First-principles data

Formula  Symmetry  Case  expt.  Functional  Remark  Result
HfCl4  P2/c  -  formation enthalpy = -239 kcal/mol  PBE+D3(BJ)  -  formation energy -1.95 eV per atom
Mg₂Si  -  (111) thin film, about 15 Å thick  -  DFT (LDA)  -  ionization potential 3.13 eV
Al₂SrSi₂  P3̄m1  (112̄0) facet, 8.4 Å film  -  DFT-PBE  doubtful: it includes the strain energy of another functional's geometry  surface energy 0.84 J/m²
SiO₂  P1  aluminum atom occupying a silicon lattice site (site 1 of 4), 1 in 8  -  DFT-PBEsol  -  lattice constant a 4.947 Å; lattice constant b 7.156 Å; lattice constant c 7.166 Å; mean distance from the doped site to its 4 nearest neighbours 1.744 Å; change in volume per atom 2.311 %
AlSc₂YN₄  Cmmm  -  -  DFT-PBE  doubtful: the cell and its end members may not have kept one structure  energy of mixing from YSc3N4 and YAl3N4 in the Cmmm structure 24.68 meV/atom
Zr₂CN  R3̄m  (112̄0) facet, 9.8 Å film  -  DFT-PBEsol  -  work function 3.14 eV
CrP  P6₃/mmc  (112̄0) facet, 4.5 Å film  -  DFT-PBE  doubtful  work function 4.45 eV
LaBN₂  P1̄  -  -  DFT-PBEsol  -  theoretical widest gap near the Fermi level 2.093 eV; theoretical gap between filled and empty levels 2.093 eV